DFT results

Calculations on InN₄ScY₂ [C2/m] with HSE06 yield a V/N of 13.2 Å³/atom.

With PBEsol, we obtain for wurtzite-derived N₃PZn₂ (+2% biaxial strain parallel to (010)) a V/N of 10.7 Å³/atom.

Calculations on MgPb₂S₅Sn₂ [Imm2] with TM yield a V/N of 23.6 Å³/atom.

Calculations on Cd₂H₂O₃ [P-3m1] with PBEsol+D3(BJ) yield a V/N of 10.6 Å³/atom.

Calculations on SW [I4₁md] with optB86b-vdW yield a V/N of 14.5 Å³/atom.

Calculations on GeNiPd [P4/nmm] (-1.5% biaxial strain parallel to (110)) with PBEsol yield a V/N of 13.1 Å³/atom.

Calculations on Lu₂Se₇Si₂ [C2/m] with MACE-MPA-0 (machine-learned potential) yield a V/N of 28.5 Å³/atom.

With BEEF-vdW, we obtain for Br₂Cl₄TiY [P1] a V/N of 31.1 Å³/atom.

Calculations on Mg₂O₇Sb₂ [C2/m] with LDA yield a V/N of 13.5 Å³/atom.

With LDA, we obtain for AgCuCdGeS4 [I-4] a V/N of 20.1 Å³/atom.

With PBEsol, we obtain for B2 FeSi (9 GPa) a V/N of 9.9 Å³/atom.

Calculations on GaAl4AsSb4 [R3m] (+1.5% biaxial strain in the (0001) plane) with PBEsol yield a V/N of 28.5 Å³/atom.

With PET-OMAD-S (machine-learned potential), we obtain for Cd₂Hg₂SSeTe₂ [Cmm2] a V/N of 30.4 Å³/atom.

Calculations on BiIn₂LaTe₄ [P2/m] with HISS yield a V/N of 36.0 Å³/atom.

Calculations on Cs5AgCl4 [I4/mmm] (-1.6% uniaxial strain along [001]) with PET-MAD-S 1.6 (machine-learned potential) yield a V/N of 43.7 Å³/atom.

With PET-MAD-S 1.6 (machine-learned potential), we obtain for Al₂In₃P₄Sb [R3m] a V/N of 25.1 Å³/atom.